{"compound": "Cd4Hg2Se2TeS3", "space_group": "C2, #5", "system": "at 4 GPa", "method": "GGA-PBEsol", "calculated smallest valence-to-conduction band gap at the same k-point [eV]": 0.267}